According to PBEsol, Pd2TeSeS2 in P21, No. 4 has an energy of mixing from PdSeS and PdTeS in the Pca21 structure of 8.538 meV/atom. At the PBE level, Pd4Te3SeS4 in P1, No. 1 (remark: doubtful: it includes the strain energy of another functional's geometry) shows an energy of mixing from PdSeS and PdTeS in the Pca21 structure of 7.618 meV/atom.